Computed values

At the GGA-PBEsol level, P_Ni at the NiSi2(111) (Si-terminated)/TiN(111) (N-terminated) coincidence interface (areal solute density 1/0.88 nm⁻², commensurate 7:12 surface cells, θ = 10.9°, ε(TiN) = -2.8%, -2.8%) (remark: not checked against measurements; an idealized interface, with no sites tried inside the TiN) shows an impurity segregation energy at the most favourable site with respect to a substitutional lattice site in bulk NiSi2 (negative = exothermic) of -2.26 eV.
According to r2SCAN meta-GGA, Al in place of Si at the coincidence phase boundary where Si-terminated NiSi2(111) meets Si-terminated 3C-SiC(111) (substituting for Si 2.6 Å from the interface plane, one solute atom per 1.13 nm², matched at 9:13 surface cells, rotated by 13.9°, SiC strained by 2.9% and 2.9%) (remark: not checked against measurements; an idealized interface, with no sites tried inside the SiC) has an energy of the segregated solute minus that of the solute on a substitutional site in bulk NiSi2 of 0.33 eV.
According to r2SCAN meta-GGA, the Co_Ni substitution at the CSL Σ5 (210)[001] symmetric tilt boundary in CaF2-structured NiSi2 (replacing Ni at the most open boundary site, coverage of one solute atom per 1.30 nm²) (remark: not checked against measurements) has an energy of the segregated solute minus that of the solute on a substitutional site in bulk NiSi2 of 0.46 eV.